DFT results

Ca3Mg2Al (P2/m, monoclinic) was studied in HSEsol, where its density of electronic states g(E) within roughly 0.4 eV on either side of the Fermi level equals 0.572 states/eV per atom.
A substitutional Cd impurity at the Ga site in MgPd2Ga (P4/mmm, tetragonal) (substitution level 1/8) was studied in HISS, where its density of electronic states g(E) within roughly 0.4 eV on either side of the Fermi level equals 0.285 states/eV per atom.